Calculated properties

transition-state theory on optB88-vdW//r²SCAN+rVV10 (no better than guessing on published processes) run on clean Mo(110) surface versus an a-SiO2 surface with 4.1 OH groups per nm², initial uptake of trichloro(cyclopentadienyl)hafnium with no inhibitor, partial pressure of the precursor: 10 Pa (remark: r2SCAN+rVV10 missed its lab check on sticking probabilities; first steps on ideal surfaces, not a film's selectivity; one patch of a glass that a learned potential made; the slab has a lower form; this approach missed its lab check on selectivity; uptake on Mo(110) may be too high; uptake on SiO2 may be too low) finished: log10 of the uptake rate ratio of Mo(110) to SiO2 at 150 °C = 0.2, log10 of the uptake rate ratio of Mo(110) to SiO2 at 250 °C = 1.0, log10 of the uptake rate ratio of Mo(110) to SiO2 at 350 °C = 1.8
HSE06 hybrid DFT run on SiO2-covered Si(110) (model #2), O atom (bonded to 1 Si at 1.53 Å; 0.0 Å from the defect's centre; 3.6 Å into the amorphous SiO2 from the interface) at an O dangling bond (backed by one Si) (charge -1; 3.6 Å into the amorphous SiO2 from the interface) in a stack (remark: one small model of the interface) finished: IAO atomic charge of oxygen in the electronic ground state = -1.02 e
rev-vdW-DF2//r²SCAN+rVV10 run on clean (100) surface of TiN, reaction Ru(EtCp)(dmpd) → Ru(dmpd)* + EtCp* (Ru(EtCp)(dmpd) = (2,4-dimethylpentadienyl)(ethylcyclopentadienyl)ruthenium) at a full inhibitor layer of ethanol (bound by EtOH → C2H5O* + ½ H2; 6.7 per nm²), less one molecule per cell,, cell footprint 1.78 nm² (remark: not checked against measurements; a surface atom is drawn up, over an unknown barrier; from a constrained structure, not a true saddle; its electronic state is in doubt) finished: apparent activation energy relative to the separated reactants = 4.06 eV, activation barrier from the adsorbed state = 4.67 eV, ΔETS, inhibited minus uninhibited surface, each at its best site = 3.45 eV
r²SCAN+SOC + a Boltzmann size-effect model run on Re2C [P63/mmc, #194], grain-boundary-free, perfectly rough surfaces (p = 0), orientationally averaged (remark: not checked against measurements; its bulk resistivity comes from a calculation that missed its lab check) finished: thin-film resistivity at 295 K and 5 nm thickness = 21.5 μΩ-cm, thin-film resistivity at 295 K and 10 nm thickness = 15.5 μΩ-cm, thin-film resistivity at 295 K and 20 nm thickness = 12.3 μΩ-cm, thin-film resistivity at 295 K and 50 nm thickness = 10.3 μΩ-cm
HSE06 hybrid DFT run on C [Fd-3m], As on C's site next to a vacancy of C, charge 0, spin 1/2, about C2h symmetry, nucleus: C with 4 C at 1.53 to 1.55 Å, 2.44 Å from the atom with the most spin, mean of 4 alike finished: ¹³C hyperfine tensor eigenvalue with the smallest absolute value = 3.69 MHz, intermediate-magnitude principal value of the ¹³C hyperfine tensor = 3.79 MHz, largest-magnitude principal value of the ¹³C hyperfine tensor = 10.1 MHz, part of the ¹³C hyperfine constant a_iso due to core-electron spin polarization = -2.10 MHz
transition-state theory on r²SCAN+rVV10 run on a-SiO2 with a surface OH coverage of 4.1 per nm², Si(NCO)4 adsorbed, cell footprint 1.45 nm² (remark: not checked against measurements; one patch of a glass that a learned potential made; the reference surface relaxed to a lower form; the slab has a lower form) finished: Arrhenius activation energy for molecular desorption (250 °C) = 1.03 eV, log10 of the pre-exponential factor for molecular desorption in s⁻¹ at 250 °C = 19.9, decadic logarithm of the molecular desorption rate constant in s⁻¹ at 150 °C = 7.5, decadic logarithm of the molecular desorption rate constant in s⁻¹ at 250 °C = 9.9, decadic logarithm of the molecular desorption rate constant in s⁻¹ at 350 °C = 11.5, decadic logarithm of the molecular desorption rate constant in s⁻¹ at 450 °C = 12.6
HISS run on O vacancy near the amorphous SiO2/amorphous InGaZnO4 interface, d_int = 1.2 Å (in a-InGaZnO4, from interface #2) (remark: one site in one model; the glass itself may hold the carrier; includes a wider rearrangement of the stack; a lower structure may be missing; the same calculation in HSE06 missed its lab check) finished: defect level (+2/0) above EV of a-InGaZnO4 = 2.69 eV
ωB97M-V//r²SCAN+rVV10 run on HCl on Ge(100)-(2×1) with each dimer atom capped by a single H, molecularly adsorbed at 0.78 per nm² (remark: not checked against measurements) finished: ΔE_ads (negative means binding) = -0.22 eV
r²SCAN on r²SCAN+rVV10 geometries run on amorphous Nb2O5 network, reaction Nb-O + H2O → Nb-OH + H-O of one molecule with one Nb-O bond, attack at Nb 5-fold coordinated by O, leaving O 2-fold coordinated by Nb with a 110° bond angle, one 1.86 Å bond chosen for low TS and product energies (remark: the same calculation in r2SCAN+rVV10 missed its lab check on reaction energies; a learned potential made the glass; other bonds change too; the search is unsure in glasses with a metal; the attacked bond doesn't fully break; counted from a lower form of the glass) finished: overall reaction energy from the free gas molecule and guest-free glass to the product (negative if downhill) = -1.12 eV
HSE06 on r²SCAN geometries run on amorphous form of InGaZnO4, O atom (bonded to 1 In, 1 Ga and 2 Zn; 3.43 Å from the defect) at an O vacancy (charge 0; the missing O was bonded to 2 Ga and 1 Zn; nearest metals Ga at 2.3 Å, Zn at 2.7 Å, Ga at 3.1 Å, Ga at 3.2 Å and Zn at 3.5 Å) (remark: such values missed their lab check; a learned potential made the glass; includes a lasting rearrangement of the glass) finished: ¹⁷O quadrupolar coupling constant C_Q = 2.95 MHz
RPBE//rev-vdW-DF2 run on AlCl2F adsorbed on Al-terminated Al3Ta(110) (remark: the same calculation in rev-vdW-DF2 missed its lab check on binding energies) finished: ΔG of adsorption at 200 °C and a pressure of 10 Pa, harmonic adsorbate model = -0.30 eV, ΔG of adsorption at 300 °C and a pressure of 10 Pa, harmonic adsorbate model = -0.03 eV, ΔG of adsorption at 400 °C and a pressure of 10 Pa, harmonic adsorbate model = 0.23 eV
PBEsol ΔSCF on r²SCAN+rVV10 geometries run on bare Ru(0001) slab, F atom (bonded to C, and to Ru of the surface) of intact adsorbed CH3F, 0.99 nm⁻² coverage (remark: its lab check passed, but had no case like this) finished: Fermi-referenced F 1s XPS binding energy calibrated to a single measured peak = 686.25 eV
r²SCAN+rVV10//rev-vdW-DF2 run on MoO(H2O)(NH2)* dissociation to MoO(NH2)* + H2O* on β-Mo2N(001) (Mo/N termination) (remark: this method puts whole depositions too far uphill) finished: ΔEr (each adsorbed species calculated separately) = -0.04 eV
rev-vdW-DF2 run on B absorbed interstitially just under the Si-terminated TaSi2(10-12) surface, 1.0 boron atoms per nm², in the most stable of the sites lying 2.15 to 4.3 Å under the surface finished: h_B above the clean-surface top atomic plane = -3.58 Å, nearest B–Si separation = 2.00 Å, QTAIM charge of B = -1.78 e
PBEsol + Landauer transport run on Ta solutes at the symmetric Σ11 (113)[1-10] tilt boundary in fcc Cu, substitutional (Cu replaced), solute loading 3.14 atoms per nm² (remark: the same calculation in r2SCAN missed its lab check on pure metals' clean boundaries; may not be converged) finished: increase in resistance-area product over the clean boundary = 0.835 fΩ m², resistance–area product (RA) = 0.900 fΩ m², R̄ = 50.5 %, Landauer conductance per unit area = 0.5618 ×10¹⁵ S/m²
HSE06 on r²SCAN+rVV10 geometries run on antipolar orthorhombic (Pbca) Hf0.5Zr0.5O2 with Mg on 3.12% of the cation sites and compensating vacancies on 1.56% of the O sites, clamped to the polar phase's (001) plane at -2% biaxial strain, in its own lowest orientation, one quasi-random Zr16Hf15MgO63 cell (remark: not checked against measurements) finished: shift of the highest occupied level from its position in the polar Pca2_1 film, using anion alignment = -0.16 eV, CBM position referenced to the CBM of the polar Pca21 film, using anion alignment = 0.01 eV
PBE0-D3(BJ)//ωB97X-D3(BJ) run on gas-phase reaction HfCl4 + SiH(OSiH3)3 → Hf(Si(OSiH3)3)Cl3 + HCl, second reactant: a molecular model of a hydride; surface modeled: silica (remark: not checked against measurements; the new group bends back onto the metal, which a surface may not allow) finished: enthalpy change of the reaction at 298 K = 207.2 kJ/mol
RPBE//rev-vdW-DF2 run on the reaction HCl* + O* → OH* + Cl* on Al-terminated γ-TiAl(110) (remark: not checked against measurements) finished: ΔEr (each adsorbed species calculated separately) = -0.40 eV
r²SCAN+rVV10 run on W(110) (clean surface), reaction Ru(EtCp)2 → Ru(EtCp)* + EtCp* (Ru(EtCp)2 = bis(ethylcyclopentadienyl)ruthenium) at a full inhibitor layer of trimethoxy(propyl)silane (bound by Si(nPr)(OMe)3 → SiC5H13O2* + CH2O* + ½ H2; 2.0 per nm²), cell footprint 1.48 nm² (remark: not checked against measurements; a structure isn't fully relaxed; from a constrained structure, not a true saddle; includes a rearrangement of the surface; the inhibitors move aside, over an unknown barrier) finished: apparent activation energy relative to the separated reactants = 3.40 eV, activation barrier from the adsorbed state = 4.43 eV, ΔETS, inhibited minus uninhibited surface, each at its best site = 6.82 eV
ωB97M-V//ωB97X-D3(BJ) run on gas-phase dissociative ionization e⁻ + CF3COMe → CF3C(O)CH2⁺ (rearranged) + H + 2 e⁻, parent molecule: 1,1,1-trifluoroacetone finished: thermochemical reaction threshold ΔE(0 K) = 13.66 eV
BEEF-vdW on rescaled rev-vdW-DF2 geometries run on Ga_Ni defect 4.2 Å beneath the Al/Ni-terminated (110) surface of NiAl (remark: the same calculation in rev-vdW-DF2 missed its lab check on pure metals) finished: ΔE for host + GaH3(g) → host with Ga replacing one Ni + 3/2 H2(g) + Ni(s, ferromagnetic) = 0.58 eV
LAK on r²SCAN geometries run on indium gallium oxide (amorphous, 2 In per 1 Ga), In atom (bonded to 6 O; 2.92 Å from the defect) at interstitial H (charge -1; as H on metal; nearest metals Ga at 1.5 Å, Ga at 2.6 Å, Ga at 2.9 Å, In at 2.9 Å and In at 3.3 Å) (remark: such values missed their lab check, which had only other elements; a learned potential made the glass; usually not the lowest form at this charge; includes a lasting rearrangement of the glass) finished: quadrupole coupling constant C_Q of ¹¹⁵In = -302 MHz
HSE06 hybrid DFT run on F interstitial in an amorphous Ga-Zn mixed oxide (Ga:Zn = 5:1 by moles of metal), site where it relaxes to a fluoride ion in charge state -1, F coordinated to two Ga atoms at 1.95 and 2.09 Å, EF at the CBM, relative to ½F2 (remark: a learned potential made the glass; not checked against measurements; one site in one model) finished: defect formation energy, q = -1 = -3.38 eV
LAK run on LiRhAl2 [Fm-3m, #225] (remark: not checked against measurements) finished: product of bulk resistivity and electron mean free path, ρ₀λ, for constant mean free path = 8.37 ×10⁻¹⁶ Ω m²
harmonic transition-state theory on optB88-vdW//rev-vdW-DF2 run on surface reaction N2(ads) → 2 N(ads) on Si-terminated IrSi(011) (lattice constants b < a < c) (remark: the same calculation in rev-vdW-DF2 missed its lab check on barriers; a much lower path may exist) finished: log10 of the forward rate constant in s⁻¹ at 200 °C = -23.3, log10 of the forward rate constant in s⁻¹ at 300 °C = -17.6, log10 of the forward rate constant in s⁻¹ at 400 °C = -13.6, log10 of the site-normalized backward rate constant in s⁻¹ at unit coverages, 300 °C = -0.1, log10 of the reaction probability per incident gas molecule at 300 °C = -29.6
ωB97M-V with measured sublimation enthalpies run on reaction Mo(PhMe)2(g) + 3 H2(g) → Mo(s) + PhMe(g) + 7/2 C2H4(g) (remark: this method missed its lab check) finished: enthalpy of reaction at 298 K = -0.69 eV
HSE06 hybrid DFT run on P42/nmc-phase Hf0.5Zr0.5O2 with 3.12% Ge cation substitution and uncompensated vacancies on 1.56% of the O sites, unstressed, disorder represented by a single Zr16Hf15GeO63 quasirandom cell (remark: not checked against measurements; the tetragonal cell is distorted, and is tetragonal only on average) finished: mean electronic dielectric constant = 4.62
DFT (PBEsol) run on monoclinic (P21/c) ZrO2 with Ce on 6.25% of the cation sites, clamped to the polar phase's (001) plane at +1% biaxial strain, in its own lowest orientation, one quasi-random Zr30Ce2O64 cell (remark: not checked against measurements) finished: ⟨ε^S⟩, static relative permittivity = 22.3, static relative permittivity perpendicular to the film plane, strain held fixed, long axis along the normal and twofold axis lying in the plane = 18.4, mean electronic dielectric constant = 5.48, smallest eigenvalue of the static εr tensor at zero strain change = 18.2, intermediate principal static dielectric constant (strain-clamped) = 23.9, highest principal static k value at fixed strain = 24.9
r²SCAN+rVV10 run on hydroxyl-covered wurtzite-type ZnO(0001) bearing 5.6 bridge-bonded OH groups per square nanometer, surface O atom (bonded to Zn, and to Mo of the adsorbate; 0.6 Å above the adsorbate-free surface's top heavy atom) beside the adsorbed product of the step O-H* + MoO2Cl2 → O-MoO2Cl* + HCl, 0.92 nm⁻² coverage (remark: the slab has an unscreened polarization field; the product may have lower forms) finished: bond length d(O-Zn) = 1.98 Å, surface–adsorbate O–Mo bond length = 1.78 Å
HSE06 hybrid DFT run on m-hafnium(IV) oxide, complex of F substituting for O and C substituting for O (F_O–C_O), charge 0, spin 1/2, on the O site with 4 Hf at a mean 2.20 Å and the O site with 3 Hf at a mean 2.08 Å, about C1 symmetry, nucleus: O with 4 Hf at 2.15 to 2.29 Å, 2.57 Å from the atom with the most spin (remark: this charge is never the stable one) finished: Fermi contact hyperfine coupling a_iso of ¹⁷O = -27.5 MHz, anisotropic ¹⁷O hyperfine coupling constant b (A∥ = a + 2b) = -10.1 MHz, e²qQ/h for ¹⁷O = -1.00 MHz, asymmetry of the EFG tensor = 0.42, spin-up minus spin-down electron count in the atom's Voronoi cell = 0.065 electrons, integrated s spin density inside the atomic PAW sphere = 0.003 electrons
LAK on r²SCAN geometries run on indium gallium oxide (amorphous, 3 In per 1 Ga), In atom (neighbours O at 2.09, 2.13, 2.16, 2.17 and 2.35 Å; H at 1.90 Å; nearest metal In at 3.05 Å; 1.9 Å from the defect) at interstitial H (charge -1; as H on metal; nearest metals In at 1.9 Å, In at 2.0 Å, In at 3.2 Å, In at 3.4 Å and In at 3.5 Å) (remark: such values missed their lab check, which had only other elements; a learned potential made the glass; usually not the lowest form at this charge) finished: quadrupole coupling constant C_Q of ¹¹⁵In = 108 MHz, asymmetry ηQ of the quadrupole coupling tensor = 0.83
CCSD(T)//ωB97X-D3(BJ) run on dissociative electron ionisation of an isolated SnFI2 molecule giving neutral SnFI, I⁺ and 2 outgoing electrons (remark: not checked against measurements) finished: thermochemical reaction threshold ΔE(0 K) = 11.01 eV